[PBEsol + Boltzmann transport with a constant relaxation time] D022 Al3V (I4/mmm), crystal structure from r2SCAN (remark: the same calculation in r2SCAN missed its lab check on Hall coefficients for a constant mean free path; the mean Hall coefficient's sign depends on the scattering that is assumed): ordinary RH (B ∥ a, B → 0, 295 K) = -66.2 ×10⁻¹⁰ m³/C, low-field ordinary RH (295 K, H ∥ c) = 4.52 ×10⁻¹⁰ m³/C, ordinary Hall effect (OHE) coefficient averaged over orientations at 295 K (weak field, negative for electrons) = -42.6 ×10⁻¹⁰ m³/C